Computed values

Crystal & Space group & Method & Longitudinal sound velocity v$_{l}$ (polycrystalline) [km s⁻¹] & Aggregate shear-wave velocity V$_{S}$ [km s⁻¹] & Elastic Debye temperature θ$_{D}$ [K] \\
\hline
MgCoIrSn & F$\bar{4}$3m & MACE-MPA-0 (machine-learned potential) & 4.502 & 2.277 & 305.6 \\